Calculated properties

At the r2SCAN+rVV10 level, an isolated Co atom adsorbed on Ru(0001) covered by two pseudomorphic Ag overlayers (remark: a lower site may have been missed; the added element's arrangement is assumed) shows a distance to the nearest Ag atom (at the easiest hop's saddle) of 2.50 Å, a height above the clean surface's outermost atom (at the easiest hop's saddle) of 1.92 Å, a Bader charge (at the easiest hop's saddle) of 0.25 e and a magnitude of its Hirshfeld spin moment (at the easiest hop's saddle) of 2.12 μB.